Calculated properties

At the dielectric-dependent r2SCAN hybrid on r2SCAN geometries level, Si on Ga's site at the Ga core of the Lomer edge dislocation in GaP (F-43m) (Burgers vector 1/2⟨110⟩, line along ⟨110⟩, glide plane (001), core structure: 5/7 ring, one defect per 15.4 Å of line) (remark: the same calculation in r2SCAN missed its lab check in Si; includes the potential of a charged line, which depends on the cell; the crystal between the cell's cores is strongly sheared) shows a binding energy to the dislocation in charge state +1 (positive = attractive) of 1.17 eV.
According to HSE06 on r2SCAN geometries, C substituting for As at the As core of a 30° Shockley partial in aluminium arsenide (F-43m) (Burgers vector 1/6⟨112⟩, line along ⟨110⟩, glide plane (111), core structure: glide set, with its core atoms paired along the line, one defect per 16.1 Å of line) (remark: the same calculation in r2SCAN missed its lab check in Si; includes the potential of a charged line, which depends on the cell) has a defect–dislocation binding energy at E_F = E_V + 0.68 eV, positive for attraction of 0.63 eV and a defect–dislocation binding energy at E_F = E_V + 1.34 eV, positive for attraction of 0.63 eV.
According to r²SCAN, a vacant P site at the P-core 30° Shockley partial dislocation in indium monophosphide (F-43m) (Burgers vector 1/6⟨112⟩, line along ⟨110⟩, glide plane (111), core structure: glide set, with its core atoms paired along the line, one defect per 16.7 Å of line) (remark: this method missed its lab check in Si; includes the potential of a charged line, which depends on the cell) has a defect–dislocation binding energy at E_F = E_V + 0.49 eV, positive for attraction of 1.14 eV and a defect–dislocation binding energy at E_F = E_V + 0.99 eV, positive for attraction of 1.68 eV.
At the r²SCAN level, Ni interstitial at the Ga core of the vacancy-type Frank partial in gallium monoarsenide (F-43m) (b = 1/3⟨111⟩, ξ = ⟨110⟩, SF plane (111), best core geometry from the search, supercell length 16.0 Å per defect along the line) (remark: this method missed its lab check in Si; includes the potential of a charged line, which depends on the cell) shows a defect–dislocation binding energy at E_F = E_V + 0.09 eV, positive for attraction of 1.15 eV and a defect–dislocation binding energy at E_F = E_V + 0.85 eV, positive for attraction of 0.96 eV.
At the HSE06 on r2SCAN geometries level, Ti substituting for Si at the Si core of a 30° Shockley partial in carborundum (F-43m) (Burgers vector 1/6⟨112⟩, line along ⟨110⟩, glide plane (111), core structure: glide set, with its core atoms paired along the line, one defect per 12.3 Å of line) (remark: the same calculation in r2SCAN missed its lab check in Si) shows a defect–dislocation binding energy at E_F = E_V + 0.77 eV, positive for attraction of 0.82 eV and a defect–dislocation binding energy at E_F = E_V + 2.23 eV, positive for attraction of 0.64 eV.
According to r²SCAN, Au interstitial at the 30° Shockley partial dislocation in elemental silicon (Fd-3m) (Burgers vector 1/6⟨112⟩, line along ⟨110⟩, glide plane (111), core structure: glide set, with its core atoms paired along the line, one defect per 15.4 Å of line) (remark: this method missed its lab check) has a defect–dislocation binding energy at E_F = E_V + 0.14 eV, positive for attraction of 1.47 eV and a defect–dislocation binding energy at E_F = E_V + 0.73 eV, positive for attraction of 1.92 eV.
According to r²SCAN, interstitial Cu at the Sb core of the 30° Shockley partial in GaSb (F-43m) (Burgers vector 1/6⟨112⟩, line along ⟨110⟩, glide plane (111), core structure: glide set, with its core atoms paired along the line, one defect per 17.3 Å of line) (remark: this method missed its lab check in Si; includes the potential of a charged line, which depends on the cell) has an E_b to the dislocation (E_b > 0 attractive), E_F at midgap, q_core = -1, q_bulk = +1 of 0.90 eV.
At the r²SCAN level, the Zn vacancy at the Se core of the 30° Shockley partial in ZnSe (F-43m) (Burgers vector 1/6⟨112⟩, line along ⟨110⟩, glide plane (111), lowest core structure found, one defect per 16.0 Å of line) (remark: this method missed its lab check in Si; the core shifts or is rebuilt, so it depends on the defects' spacing) shows a defect–dislocation binding energy at E_F = E_V + 0.59 eV, positive for attraction of 1.18 eV and a defect–dislocation binding energy at E_F = E_V + 1.77 eV, positive for attraction of -0.36 eV.